DFT results

Formula & System & Method & Remark & Average effective coordination number of Ga & Mean distance from Ga to its bonded neighbours [Å] & avg. Ga partial charge (Bader) [e] & Mean cation CN of N & Mean distance from N to its bonded neighbours [Å] & avg. N partial charge (Bader) [e] \\
\hline
substrate-free film of 6 cation layers cut parallel to (10-10) from a wurtzite-type ZnO crystal (P63mc) & 2 × 1 lateral supercell, no passivation, Ga_Zn ×1 and N_O ×1 per 34 Å² cell, dopants in the second cation plane & r2SCAN+rVV10 & not checked against measurements & 3.9 & 1.889 & 1.78 & 4 & 1.900 & -1.53 \\